DFT results

When the reaction Ir(CH2CHCHCH2)(Cp)* → Ir(cyclo[CCHCHCHCH])(CH2CHCHCH2)* + H* on Ir(111) precovered with 5.6 CO per nm² (1.61 nm² cell) is calculated with optB88-vdW//rev-vdW-DF2 (remark: the same calculation in rev-vdW-DF2 missed its lab check on clean surfaces' barriers; the barrier may be too low, as DFT didn't follow the whole path; any barrier to entering the layer is left out), the transition-state energy referenced to the vapour-phase reactant is -0.84 eV.

When the reaction Ni(Me-amd)2* → Ni(CH3NC(CH3)NCH2)(Me-amd)* + H* on Al/Ni-terminated NiAl(110) precovered with 21.9 Ni per nm² (1.64 nm² cell, Me-amd: N,N'-dimethylacetamidinate) is calculated with RPBE//rev-vdW-DF2 (remark: the program warned about an electronic state), the transition-state energy referenced to the vapour-phase reactant is -0.48 eV.

When the reaction NiCp2* → Ni(Cp)* + (Cp)* on Ni/Si-terminated NiSi(111) precovered with 3.9 I per nm² (1.54 nm² cell) is calculated with rev-vdW-DF2 (remark: this method missed its lab check on clean surfaces' barriers; the layer rearranges into a higher form than its reference, and a lower one may exist; any barrier to entering the layer is left out; DFT didn't follow the whole path), the transition-state energy referenced to the vapour-phase reactant is -0.25 eV.

We ran r2SCAN+rVV10//rev-vdW-DF2 on *MoOF<sub>4</sub> → *MoOF<sub>3</sub> + *F on CO*-precovered Mo(110), 10.7 CO* nm⁻² (supercell area of 1.12 nm²) (remark: the same calculation in rev-vdW-DF2 missed its lab check on clean surfaces' barriers; any barrier to entering the layer is left out) and found that its transition-state energy referenced to the vapour-phase reactant is -1.07 eV.

We ran r2SCAN+rVV10//rev-vdW-DF2 on the reaction Ru(hfac)2(CO)2* → Ru(CF3C(O)CC(CF3)O)(hfac)(CO)2* + H* on Ru(0001) precovered with 3.8 NH per nm² (1.59 nm² cell, hfac: hexafluoroacetylacetonate) (remark: the same calculation in rev-vdW-DF2 missed its lab check on clean surfaces' barriers; any barrier to entering the layer is left out) and found that its transition-state energy referenced to the vapour-phase reactant is -2.88 eV.

When the reaction SiF2I2* → SiFI2* + F* on Si/Ti-terminated Ti5Si3(0001) is calculated with optB88-vdW//rev-vdW-DF2 (remark: the same calculation in rev-vdW-DF2 missed its lab check; the program warned about an electronic state; the barrier may be too low, as DFT didn't follow the whole path; it probably has a faster way to split), the transition-state energy referenced to the vapour-phase reactant is -2.44 eV.

When the loss of one F atom from adsorbed POF<sub>3</sub> to the Rh(100) surface, leaving PF<sub>2</sub>O* and F* is calculated with RPBE//rev-vdW-DF2, the transition-state energy referenced to the vapour-phase reactant is 0.45 eV.

When SiH<sub>3</sub>CH<sub>3</sub>(ads) → CH<sub>3</sub>(ads) + SiH<sub>3</sub>(ads) on CoSi(100) (Co/Si termination, Co precoverage 20.5 nm⁻²) (supercell area of 1.17 nm²) is calculated with optB88-vdW//rev-vdW-DF2 (remark: the same calculation in rev-vdW-DF2 missed its lab check on clean surfaces' barriers; the path may rise further; only an estimate, as no saddle converged; further bonds break past the saddle), the transition-state energy referenced to the vapour-phase reactant is -1.42 eV.

When the reaction SiH2Cl2* → SiHCl2* + H* on Si-terminated tetragonal WSi2(112) precovered with 8.0 Cl per nm² (1.24 nm² cell) is calculated with RPBE//rev-vdW-DF2 (remark: the layer has a lower arrangement that the search missed; the surface itself rearranges; counts from the reactant's rearranged layer; the top may be too high, as its layer is in a higher form than the reactant's; may include a further rebuilding of the surface), the transition-state energy referenced to the vapour-phase reactant is 3.24 eV and the ΔE<sub>a</sub>,app (covered − clean), with gas-phase reference states is 2.76 eV.

We ran RPBE//rev-vdW-DF2 on the reaction Pt(CH3)3(Cp)* → Pt(CH3)3* + (Cp)* on Si-terminated PtSi(011) (axes b < a < c) precovered with 15.8 Si per nm² (supercell area of 1.58 nm²) (remark: the search may have missed a lower arrangement of the layer; DFT didn't follow the whole path) and found that its transition-state energy referenced to the vapour-phase reactant is 1.15 eV.

When the reaction SiCl4* → SiCl3* + Cl* on Si-terminated NbSi2(10-12) precovered with 16.3 F per nm² (1.53 nm² cell) is calculated with r2SCAN+rVV10//rev-vdW-DF2 (remark: the same calculation in rev-vdW-DF2 missed its lab check on clean surfaces' barriers; the layer has a lower arrangement that the search missed; the barrier may be too high, as the path starts above the reactants' lowest state; the surface itself rearranges; counts from the reactant's rearranged layer; the top may be too high, as its layer is in a higher form than the reactant's; may include a further rebuilding of the surface), the transition-state energy referenced to the vapour-phase reactant is 3.17 eV and the ΔE<sub>a</sub>,app (covered − clean), with gas-phase reference states is 3.05 eV.